amorphous In-Ga-Zn oxide (In:Ga:Zn = 4:2:3), In atom (bonded to 6 O at 2.03 to 2.37 Å), defect-free, quenched sample 1 / HSE06 on r²SCAN geometries (remark: such values missed their lab check, which had only other elements; a learned potential made the glass) / quadrupole coupling C_Q of ¹¹⁵In: -323 MHz
α-quartz SiO<sub>2</sub> [P3<sub>2</sub>21], As<sub>Si</sub>-V<sub>O</sub>, charge 0, spin 1/2, about C1 symmetry, nucleus: O with 1 Si at 1.62 Å and 1 As at 1.77 Å, 3.42 Å from the atom with the most spin / DD-PBE0 on HSE06 geometries / isotropic ¹⁷O hyperfine coupling a: 15.1 MHz / axial ¹⁷O hyperfine coupling b (A∥ = a + 2b): -2.20 MHz / quadrupole coupling eQVzz/h of ¹⁷O: -7.51 MHz / net spin on the atom (in its Voronoi cell): 0.006 electrons
CH<sub>2</sub>NC adsorbate on CoSi<sub>2</sub>(111), Si-terminated / rev-vdW-DF2 / net Bader charge on the adsorbate: -1.28 e / work function change on adsorption (one adsorbate per 1.12 nm²): -0.13 eV / highest harmonic wavenumber of the adsorbate: 3016 cm-1
substitutional Cl at the O site in amorphous InGaZnO<sub>4</sub> quenched at 270 K/ps, at the oxygen position bound to zinc at 1.89, 1.95 and 2.10 Å and to indium at 2.17 Å before defect formation / HSE06 (relaxed in HSE06) (remark: a learned potential made the glass; not checked against measurements; one site in one model; includes a lasting rearrangement of the glass) / reaction energy of filling the O vacancy (negative if favourable) (from ½Cl2, charge 0 when empty and +1 when filled, Fermi level at the conduction band minimum): -2.39 eV / reaction energy of filling the O vacancy (negative if favourable) (from ½Cl2, charge +2 when empty and +1 when filled, Fermi level at the conduction band minimum): -3.10 eV
gas-phase ligand-exchange reaction Ti(CH<sub>3</sub>)Cl<sub>3</sub> + AlH<sub>3</sub> → TiH(CH<sub>3</sub>)Cl<sub>2</sub> + AlH<sub>2</sub>Cl / ωB97X-D3(BJ) / Ti-Cl distance (reacting bond in the first reactant): 2.17 Å / Ti-Cl Mayer bond order (reacting bond in the first reactant): 1.15 / Hirshfeld charge on the Ti in the first reactant: 0.45 e / Al-H distance (reacting bond in the second reactant): 1.59 Å / Al-H Mayer bond order (reacting bond in the second reactant): 0.95 / Hirshfeld charge on the Al in the second reactant: 0.49 e
the gas-phase ligand exchange Co(CH2CHCH2)(CO)3 + BH3 → CoH(CO)3 + BH2CH2CHCH2 / transition-state theory with Eckart tunneling on PBE0-D3(BJ)//ωB97X-D3(BJ) (remark: not checked against measurements) / log10 of the rate constant in cm³ molecule⁻¹ s⁻¹ (100 °C, high-pressure limit): -19.9 / log10 of the rate constant in cm³ molecule⁻¹ s⁻¹ (200 °C, high-pressure limit): -18.5 / log10 of the rate constant in cm³ molecule⁻¹ s⁻¹ (300 °C, high-pressure limit): -17.6 / log10 of the rate constant in cm³ molecule⁻¹ s⁻¹ (400 °C, high-pressure limit): -16.9
reaction MeCpH* → (MeCp)* + H* on Sc/Si-terminated ScSi(010) (axes c < a < b), MeCpH: 1-methylcyclopentadiene / optB88-vdW//rev-vdW-DF2 (remark: not checked against measurements) / reaction energy (each species adsorbed separately): -1.14 eV
an O vacancy near the interface of Al2O3 on Si(001), 1.4 Å into the amorphous Al2O3 from interface 1, the upper (001) face of Si against Al2O3, at a site bonded to 2 Al + 1 Si / r²SCAN (remark: one site in one model; one charge is only metastable; a lower structure may be missing; the same calculation in HSE06 missed its lab check) / transition level above valence band of Si (+2/+1): -0.24 eV
an O vacancy near the interface of amorphous HfO2 on amorphous InGaZnO4, 1.8 Å into the amorphous HfO2 from interface 2, at a site bonded to 3 Hf / TASK (remark: one site in one model; one charge is only metastable; the defect moves or rebonds away from this site; the carrier is trapped on other atoms nearby; not converged with the cell's size; a lower structure may be missing; the same calculation in HSE06 missed its lab check) / transition level above valence band of amorphous InGaZnO4 (+2/0): 3.59 eV
fluorinated bixbyite In2O3(111), with 3.4 F per nm², reaction In* + F* + HCl(g) → InCl* + HF(g) at a top In atom (originally bonded to 3 O and 3 F), 1.78 nm² cell / ωB97M-V//r²SCAN+rVV10 (remark: not checked against measurements) / reaction energy of the ligand's uptake: -0.43 eV
F on O's site in amorphous In-Ga-Zn oxide (In:Ga:Zn = 1:1:4), charge +1, as a fluoride ion, with F bonded to Zn at 2.12 Å, Zn at 2.21 Å, Zn at 2.26 Å, Zn at 2.42 Å / r²SCAN (remark: a learned potential made the glass) / highest harmonic wavenumber of the defect's atoms, with the host held: 259 cm-1 / Bader charge of that F: -0.81 e
Nb [Im-3m], free-standing 0.5 nm thick (100) film, 3 atomic layers, 300 K, current along [011] / RPBE on rescaled r²SCAN geometries (remark: not checked against measurements) / ballistic conductance per width (Fermi level shifted by -0.2 eV): 8.59 G₀/nm / ballistic conductance per width (Fermi level shifted by -0.1 eV): 8.33 G₀/nm / ballistic conductance per width (Fermi level shifted by +0.1 eV): 5.75 G₀/nm / ballistic conductance per width (Fermi level shifted by +0.2 eV): 4.56 G₀/nm
aqueous cleavage of the Si-F bond of Si(OSiH3)(OH)2-F (a cluster model of fluorinated SiO2) by acid hydrolysis with H3O⁺, associative pathway, 3 additional explicit waters, etchant concentration 1 mol/L / DLPNO-CCSD(T)/CBS//B3LYP-D4 plus ωB97M-V/SMD solvation (remark: this method missed its lab check; probably too high, as the hydronium must stay beside the bond) / Gibbs energy of the reactant complex relative to the separated reactants (25 °C): 35.6 kJ/mol / Gibbs energy of the first transition state relative to the separated reactants (Si-O forms, 25 °C): 71.1 kJ/mol / Gibbs energy of the first intermediate relative to the separated reactants (adduct, 25 °C): 67.9 kJ/mol / Gibbs energy of the second transition state relative to the separated reactants (H transfer, 25 °C): 98.2 kJ/mol / Gibbs energy of the second intermediate relative to the separated reactants (adduct, 25 °C): 94.0 kJ/mol / Gibbs energy of the third transition state relative to the separated reactants (Si-F breaks and H transfer, 25 °C): 112.6 kJ/mol
bare Ge(100) in the p(2×2) buckled-dimer reconstruction, surface Ge atom (bonded to 3 Ge, and to O of the adsorbate; 0.6 Å below the adsorbate-free surface's top heavy atom) beside intact adsorbed acetylacetone (enol), surface coverage 0.78 nm⁻² / HSE06 ΔSCF on r²SCAN+rVV10 geometries (remark: a 3p hole stands in for the 3d one) / core-level Ge 3d5/2 binding energy (from the vacuum level of the adsorbate-free surface, calibrated to one measured line): 34.21 eV / core-level Ge 3d5/2 binding-energy shift (relative to the substrate's own line): 0.38 eV
gaseous NbCl4(NHMe), name: tetrachloro(methylamido)niobium / binary-encounter-Bethe (BEB) theory on Hartree-Fock orbitals with an ωB97M-V threshold (remark: not checked against measurements; Hartree-Fock's electronic state may differ from DFT's) / peak total electron-impact ionization cross section: 20.4 Å² / electron energy at the peak of the ionization cross section: 74 eV
cubic TaC [Fm-3m], point defect Ti<sub>i</sub> / r²SCAN (remark: not checked against measurements) / solution energy (against bulk Ti): 8.90 eV